Calculated properties

When Cs₂AgInCl₆ double perovskite (Fm3̄m) (biaxial ε∥ = +4.5%, (001) plane) is calculated with PET-OMAD-S (machine-learned potential), the strain-induced change in total energy is 13.13 meV per atom and the average in-plane stress (tensile positive) is 1.361 GPa.
When copper manganese phosphide (CuMnP) (P4/nmm) (+2.4% uniaxial strain parallel to [100]) is calculated with MACE-MPA-0 (machine-learned potential), the strain-induced change in total energy is 1.010 meV per atom and the σ (uniaxial, tension positive) is 1.173 GPa.
When ordered Zr₀.₅Ti₀.₅S₁.₅Se₀.₅ (P3m1) (-1% uniaxial strain parallel to [112̄0]) is calculated with r2SCAN+D3(BJ), the strain-induced change in total energy is 0.991 meV per atom and the σ (uniaxial, tension positive) is -1.305 GPa.
When cubic Na₃SbSe₄ (I4̄3m) (+2.4% biaxial (001) strain at constant perpendicular cell length) is calculated with DFT (PBE), the strain-induced change in total energy is 3.172 meV per atom and the average in-plane stress (tensile positive) is 0.939 GPa.